Computed values

Formula  Symmetry  Theory  Mixing energy relative to GeO2 and TiO2 in the P3121 structure [meV per atom]
Ti2GeO6  C2  PBE+U  -6.568